{"formula": "CsSbAsF7", "sg": "Cm", "xc": "r²SCAN", "net magnetic moment [μB per atom]": 0.00}
{"formula": "ZrPt2Se6", "sg": "P-3m1", "xc": "r²SCAN+rVV10", "net magnetic moment [μB per atom]": 0.00}
{"formula": "NaB2AsO6", "sg": "P-31c", "xc": "r²SCAN", "net magnetic moment [μB per atom]": 0.00}
{"formula": "Rh2TcMo", "sg": "Pmm2", "xc": "r²SCAN", "net magnetic moment [μB per atom]": 0.00}
{"formula": "ZrK2P2", "sg": "Ibam", "xc": "r²SCAN+rVV10", "net magnetic moment [μB per atom]": 0.00}
{"formula": "Na3BiMg2O6", "sg": "C2/m", "xc": "r²SCAN", "net magnetic moment [μB per atom]": 0.00}
{"formula": "LaPd2Pt", "sg": "P4/mmm", "xc": "r²SCAN", "net magnetic moment [μB per atom]": 0.00}
{"formula": "InSi2SCl", "sg": "P3m1", "xc": "vdW-DF3-opt2", "net magnetic moment [μB per atom]": 0.00}
{"formula": "NbNBr2", "sg": "P4bm", "xc": "r²SCAN+rVV10", "net magnetic moment [μB per atom]": 0.00}
{"formula": "CdBrCl", "sg": "Pnma", "xc": "r²SCAN", "net magnetic moment [μB per atom]": 0.00}
{"formula": "AlBiTeO6", "sg": "Pna21", "xc": "HSE", "net magnetic moment [μB per atom]": 0.00}
{"formula": "NaLiGa2S4", "sg": "I-4", "xc": "r²SCAN", "net magnetic moment [μB per atom]": 0.00}
{"formula": "ScFeSb", "sg": "F-43m", "xc": "r²SCAN", "remark": "the magnetic order is undecided", "net magnetic moment [μB per atom]": 0.00}
{"formula": "AuNiBa4", "sg": "Pmc21", "xc": "GGA-PBEsol", "net magnetic moment [μB per atom]": 0.00}
{"formula": "Na2Te2O7", "sg": "Imma", "xc": "r²SCAN+rVV10", "net magnetic moment [μB per atom]": 0.00}
{"formula": "CsSnBr3", "sg": "Cmc21", "xc": "r²SCAN+rVV10", "net magnetic moment [μB per atom]": 0.00}
{"formula": "Re2MoB4C", "sg": "P3m1", "xc": "r²SCAN", "net magnetic moment [μB per atom]": 0.00}
{"formula": "Ti3IrC2", "sg": "P63/mmc", "xc": "r²SCAN", "net magnetic moment [μB per atom]": 0.00}
{"formula": "CdSbS2Br", "sg": "C2/m", "xc": "r²SCAN+D4", "net magnetic moment [μB per atom]": 0.00}
{"formula": "ThMgSn", "sg": "I4/mmm", "xc": "r²SCAN", "net magnetic moment [μB per atom]": 0.00}
{"formula": "scandium tribromide (ScBr3)", "sg": "R-3", "xc": "r²SCAN+rVV10", "net magnetic moment [μB per atom]": 0.00}
{"formula": "BiCu", "sg": "Pmma", "xc": "rev-vdW-DF2", "net magnetic moment [μB per atom]": 0.00}
{"formula": "In2Ag3Li3", "sg": "R3m", "xc": "r²SCAN", "net magnetic moment [μB per atom]": 0.00}
{"formula": "Mo3Zr3BP2", "sg": "P-62m", "xc": "r²SCAN", "net magnetic moment [μB per atom]": 0.00}